Calculated properties

Compound & Space group & Theory & Result \\
\hline
Pt7Zn3 & C2/m & r2SCAN & colour CIELAB (L*) 83; colour CIELAB (a*) 0.00; colour CIELAB (b*) 1; colour CIELAB (C*) 1 \\
Ti$_{2}$HfSe & Cmcm, No. 63 & r2SCAN & mean Bader charge (Hf) 0.65 e; mean Bader charge (Ti) 0.56 e; mean Bader charge (Se) -1.77 e \\